two Sc atoms substituting for Al, paired, at the 180° domain wall on (21-30) in wurtzite AlN (IDB*-type boundary kinked every 2½ cells, advancing by displacement of its kinks, defect in the 0 charge state occupying (0.333, 0.667, 0) and (-0.333, 0.333, -0.5) of the non-polar parent structure's cell, 82 Å² of wall per defect) was studied in LDA on r2SCAN+rVV10 geometries (remark: not checked against measurements), where its overall energy barrier for the domain wall to pass the defect, easier direction equals 1.183 eV, its maximum cumulative energy rise as the domain wall passes the defect, harder direction equals 1.183 eV and its activation energy for motion of an equal area of pristine domain wall equals 0.976 eV.
the Al_Hf point defect in Pca21-HfO2, located at the 90° domain wall (head-to-tail configuration, wall plane (011)) (b↔c twin, twin operation (a,c,b), charge state -1, defect at (0.5, 0.5, 0) in the nonpolar parent cell, wall area 74 Å² per defect, O atoms remain in their cation tetrahedra during wall motion) was studied in r2SCAN+rVV10 (remark: not checked against measurements; the periodic cell distorts the wall's potential step; the wall slides freely from some places; only estimated from the clean wall's barrier; uncorrected for its images' field, which can attract the wall), where its overall energy barrier for the domain wall to pass the defect, easier direction equals 0.319 eV and its maximum cumulative energy rise as the domain wall passes the defect, harder direction equals 0.353 eV.
ferroelectric Pca21 HfO2 with the Y_Hf–V_O pair at a head-to-tail 90° (011) domain wall (a twin that exchanges b and c, by the operation (a,c,b), charge +1, defect at (0, 0, 0) and (0.25, -0.25, -0.25) of the non-polar parent's cell, 3-fold O site, one defect per 74 Å² of wall, wall moving with oxygen staying in its cation tetrahedron) was studied in HSE06 on r2SCAN+rVV10 geometries (remark: not checked against measurements; the periodic cell distorts the wall's potential step; the wall slides freely from some places; only estimated from the clean wall's barrier; uncorrected for its images' field, which can attract the wall), where its overall energy barrier for the domain wall to pass the defect, easier direction equals 0.717 eV and its maximum cumulative energy rise as the domain wall passes the defect, harder direction equals 0.719 eV.
Within HSE06 on r2SCAN+rVV10 geometries, La in place of Hf at the head-to-tail 90° domain wall on (011) in polar orthorhombic (Pca21) HfO2 (a twin that exchanges b and c, by the operation (a,c,b), charge -1, defect at (0.5, 0.5, 0) of the non-polar parent's cell, one defect per 74 Å² of wall, wall moving with oxygen staying in its cation tetrahedron) (remark: not checked against measurements; the periodic cell distorts the wall's potential step; the wall slides freely from some places; uncorrected for its images' field, which can attract the wall) is found to have an overall energy barrier for the domain wall to pass the defect, easier direction of 0.435 eV and a maximum cumulative energy rise as the domain wall passes the defect, harder direction of 0.506 eV.
Within r2SCAN+rVV10, Al-for-Hf substitution at the (010)-plane 180° ferroelectric domain wall in o-phase (Pca2_1) Hf0.5Zr0.5O2 (tetragonal distortion pattern retained, polar layers in registry, cations ordered in alternating (001) planes, q = -1, defect at fractional coordinates (0, 0, 0) of the nonpolar parent, 53 Å² of wall per defect, wall migration without O atoms leaving their cation tetrahedra) (remark: not checked against measurements; the wall slides freely from some places; uncorrected for its images' field, which can attract the wall) is found to have an overall energy barrier for the domain wall to pass the defect, easier direction of 0.523 eV and a maximum cumulative energy rise as the domain wall passes the defect, harder direction of 0.523 eV.